Simulation summary

According to PBEsol, a (0 1 0) slab of cementite-type Pd3P (11.1 Å film) has a mean distance to the closest neighbouring atom of 2.307 angstrom, a film thickness (nucleus to nucleus) of 9.913 angstrom and a minimum distance between any two atoms of 2.280 angstrom.